Formula, Symmetry, Method, Remark, Computed band gap [eV]
MgSn4Se5, C2/m, r2SCAN+rVV10, doubtful: the gap is so narrow that the bands may be crossed or inverted, 0.13